Computed values

According to optB88-vdW, ZnRh₂La₂ (space group C2/c, No. 15) has a computed energy band gap of 0.00 eV.
At the PBEsol level, AlPdBaSi₂ (space group I4̄m2, No. 119) shows a computed energy band gap of 0.00 eV.
At the HSE06 level, the (10-10) surface of Sc3Cu3SiGe2 (space group P-62m) (22.2 Å film) shows a computed energy band gap of 0.00 eV.
According to HSE06, a (010)-cut slab of GaIn₂Mg₃ (thickness ≈ 14 Å, indexed as {110} in the underlying tetragonal cell, Al substituted for the outermost Ga) has a computed energy band gap of 0.00 eV.
At the HISS level, monoclinic Y₂O₃ shows a computed energy band gap of 6.44 eV. Experiment gives Y2O3 (Ia-3) a band gap of 5.6 eV (approximate).
At the HSE06 level, Sr2Pd3ZnGa4 (space group P-4m2) shows a computed energy band gap of 0.00 eV.
At the r²SCAN level, Nb₃SiN (space group Cmcm, No. 63) shows a computed energy band gap of 0.00 eV.
According to HSE06, InAu₃Sb₂ (space group Cmcm, No. 63) has a computed energy band gap of 0.00 eV.
At the LDA level, the (100) surface of Zr3InC (space group C2/m) (9.7 Å film) shows a computed energy band gap of 0.00 eV.
At the r²SCAN level, a (100)-cut slab of In₃Ru (slab thickness of about 10 Å) shows a computed energy band gap of 0.00 eV.
At the r²SCAN level, Cs2K2Ta3BiO12 (space group Fmmm) (remark: doubtful) shows a computed energy band gap of 0.46 eV.
At the HISS level, the (010) surface of Sr2Cu (space group Pnma) (4.3 Å film) shows a computed energy band gap of 0.00 eV.
According to HSE06, the (101) surface of Hf2CN (space group I41/amd) (8.1 Å film) has a computed energy band gap of 0.00 eV.
At the HSE06 level, GaPt₆Ba₂As (space group R3̄m, No. 166) shows a computed energy band gap of 0.00 eV.
At the HISS level, In4Si (space group P-1) shows a computed energy band gap of 0.00 eV.
At the HSE06 level, CrThS₃ (space group Pnma, No. 62) (remark: not the ground state; doubtful) shows a computed energy band gap of 0.35 eV.
At the HSE06 level, LaCN₂F (space group Cmcm, No. 63) shows a computed energy band gap of 3.97 eV.
At the MS-PBEl level, the Nb₂Ta(001) surface (space group I4/mmm, No. 139) (thickness t = 4.9 Å) shows a computed energy band gap of 0.00 eV.
According to HSE06, Mg₃CaF₈ (space group Immm, No. 71) has a computed energy band gap of 9.08 eV.
At the HSE06 level, the (10-10) surface of MnCuGa (space group P63/mmc) (10.6 Å film) shows a computed energy band gap of 0.00 eV.
According to PBEsol, AlGa₂AsSe₃ (space group Cm, No. 8) has a computed energy band gap of 0.40 eV.
According to HSE06, InTl₄Br₅ (space group I4/m, No. 87) has a computed energy band gap of 2.60 eV.
According to r²SCAN, the (111) surface of ceria (CeO2) (space group Fm-3m) (6.2 Å film) has a computed energy band gap of 2.10 eV. In the lab, bulk CeO2 (cubic, Fm-3m) shows a band gap of 3.2 eV.
At the PBEsol+DMFT level, the (100) surface of TaFePt2 (space group I4/mmm) (5.7 Å film) shows a computed energy band gap of 0.00 eV.
According to PBEsol, the Pd₃Ca₂Sb₂(100) surface (space group C2/m, No. 12) (thickness t = 5.0 Å) has a computed energy band gap of 0.00 eV.
According to PBEsol, Fr2KAlCl6 (space group Fm-3m) has a computed energy band gap of 4.57 eV.
At the r²SCAN level, a (010)-cut slab of Pt₂W (thickness ≈ 8 Å, Ir substituted for the outermost Pt) shows a computed energy band gap of 0.00 eV.
At the HSE06 level, the La₄As₂TeS(110) surface (space group Imma, No. 74) (thickness t = 15.3 Å) shows a computed energy band gap of 0.00 eV.
According to GW (G0W0 from r2SCAN), the ZnMgO₂(100) surface (space group Pmma, No. 51) (thickness t = 10.6 Å) has a computed energy band gap of 4.89 eV. In experiments on Mg0.5Zn0.5O (alloy), the band gap is 4.5 eV (film).
At the HSE12s level, ZrScN₂ (space group R3̄m, No. 166) shows a computed energy band gap of 0.00 eV.
At the HSE06 level, the (100) surface of InGa4Al (space group C2/m) (10.2 Å film) shows a computed energy band gap of 0.00 eV.
At the OFR2 level, PdLaCd (space group P6̄2m, No. 189) shows a computed energy band gap of 0.00 eV.